Simulation summary

crystal; system; theory; remark; result
pair of neutral Ru and Hg atoms in vacuum; most stable electronic state found, E = 0 for the dissociated atoms; scalar-relativistic Hartree-Fock; not checked against measurements; interaction energy (2.6 Å apart) 0.491 eV
an isolated pair of neutral Si and La atoms; lowest electronic state found, relative to the separate atoms; scalar-relativistic Hartree-Fock; not checked against measurements; "interaction energy (0.6 Å apart) 837.6 eV; interaction energy (0.7 Å apart) 506.3 eV; interaction energy (0.8 Å apart) 321.9 eV; interaction energy (0.9 Å apart) 217.6 eV; interaction energy (1 Å apart) 153.5 eV; interaction energy (1.1 Å apart) 108.8 eV"
pair of neutral Ar and Ni atoms in vacuum; most stable electronic state found, E = 0 for the dissociated atoms; scalar-relativistic PBE0; not checked against measurements; "interaction energy (1.8 Å apart) 1.744 eV; interaction energy (2 Å apart) 0.832 eV; interaction energy (2.2 Å apart) 0.383 eV; interaction energy (2.4 Å apart) 0.202 eV; interaction energy (2.6 Å apart) 0.119 eV; interaction energy (2.8 Å apart) 0.070 eV"
pair of neutral P and Ti atoms in vacuum; most stable electronic state found, E = 0 for the dissociated atoms; scalar-relativistic MP2; not checked against measurements; "interaction energy (0.15 Å apart) 11368.5 eV; interaction energy (0.2 Å apart) 6511.2 eV; interaction energy (0.25 Å apart) 4146.7 eV; interaction energy (0.3 Å apart) 2822.1 eV; interaction energy (0.35 Å apart) 1925.4 eV; interaction energy (0.4 Å apart) 1352.3 eV"
pair of neutral Fe and Sn atoms in vacuum; most stable electronic state found, E = 0 for the dissociated atoms; scalar-relativistic r2SCAN; not checked against measurements; interaction energy (2.2 Å apart) -1.797 eV
pair of neutral Mn and Ru atoms in vacuum; most stable electronic state found, E = 0 for the dissociated atoms; scalar-relativistic CCSD(T); not checked against measurements; "interaction energy (0.3 Å apart) 7243.4 eV; interaction energy (0.35 Å apart) 4848.8 eV; interaction energy (0.4 Å apart) 3381.1 eV; interaction energy (0.45 Å apart) 2418.5 eV; interaction energy (0.5 Å apart) 1773.1 eV; interaction energy (0.7 Å apart) 533.8 eV"
pair of neutral Mn and Cd atoms in vacuum; most stable electronic state found, E = 0 for the dissociated atoms; scalar-relativistic LDA; not checked against measurements; "interaction energy (0.7 Å apart) 576.5 eV; interaction energy (0.8 Å apart) 341.8 eV; interaction energy (0.9 Å apart) 213.5 eV; interaction energy (1 Å apart) 138.1 eV; interaction energy (1.1 Å apart) 91.27 eV; interaction energy (1.2 Å apart) 60.30 eV"
pair of neutral C and Cd atoms in vacuum; most stable electronic state found, E = 0 for the dissociated atoms; scalar-relativistic MP2; not checked against measurements; "interaction energy (0.15 Å apart) 9486.7 eV; interaction energy (0.2 Å apart) 5577.9 eV; interaction energy (0.25 Å apart) 3498.6 eV; interaction energy (0.3 Å apart) 2290.2 eV; interaction energy (0.35 Å apart) 1565.5 eV; interaction energy (0.4 Å apart) 1115.3 eV"
pair of neutral Sc and Os atoms in vacuum; most stable electronic state found, E = 0 for the dissociated atoms; scalar-relativistic LDA; "not checked against measurements; lacks spin-orbit coupling, which matters here"; "interaction energy (1.6 Å apart) -2.421 eV; interaction energy (1.8 Å apart) -5.470 eV; interaction energy (2 Å apart) -6.483 eV"
pair of neutral Cu and Cs atoms in vacuum; most stable electronic state found, E = 0 for the dissociated atoms; scalar-relativistic MP2; not checked against measurements; interaction energy (2.4 Å apart) -0.904 eV
pair of neutral Br and Sr atoms in vacuum; most stable electronic state found, E = 0 for the dissociated atoms; scalar-relativistic LDA; not checked against measurements; "interaction energy (2.2 Å apart) -2.576 eV; interaction energy (2.4 Å apart) -3.823 eV"
pair of neutral Cu and Bi atoms in vacuum; most stable electronic state found, E = 0 for the dissociated atoms; scalar-relativistic PBE0; not checked against measurements; "interaction energy (0.8 Å apart) 519.3 eV; interaction energy (0.9 Å apart) 321.7 eV; interaction energy (1 Å apart) 201.7 eV"
an isolated pair of neutral Zr and Rh atoms; lowest electronic state found, relative to the separate atoms; scalar-relativistic r2SCAN; not checked against measurements; "interaction energy (0.3 Å apart) 10689.7 eV; interaction energy (0.35 Å apart) 7288.6 eV; interaction energy (0.4 Å apart) 5145.9 eV; interaction energy (0.45 Å apart) 3611.8 eV; interaction energy (0.5 Å apart) 2609.6 eV; interaction energy (0.6 Å apart) 1474.7 eV"
pair of neutral Te and La atoms in vacuum; most stable electronic state found, E = 0 for the dissociated atoms; scalar-relativistic PBE0; not checked against measurements; "interaction energy (0.8 Å apart) 784.5 eV; interaction energy (0.9 Å apart) 502.2 eV; interaction energy (1 Å apart) 327.8 eV; interaction energy (1.1 Å apart) 221.2 eV; interaction energy (1.2 Å apart) 153.2 eV; interaction energy (1.3 Å apart) 107.5 eV"
pair of neutral Ne and Mn atoms in vacuum; most stable electronic state found, E = 0 for the dissociated atoms; scalar-relativistic r2SCAN; not checked against measurements; "interaction energy (0.125 Å apart) 12096.1 eV; interaction energy (0.15 Å apart) 8752.6 eV; interaction energy (0.2 Å apart) 4980.8 eV; interaction energy (0.25 Å apart) 3106.0 eV; interaction energy (0.3 Å apart) 2087.8 eV; interaction energy (0.35 Å apart) 1469.1 eV"
pair of neutral V and Kr atoms in vacuum; most stable electronic state found, E = 0 for the dissociated atoms; scalar-relativistic PBE0; not checked against measurements; "interaction energy (0.25 Å apart) 8771.9 eV; interaction energy (0.3 Å apart) 5751.9 eV; interaction energy (0.35 Å apart) 3990.3 eV; interaction energy (0.4 Å apart) 2723.9 eV; interaction energy (0.45 Å apart) 1915.4 eV; interaction energy (0.5 Å apart) 1393.1 eV"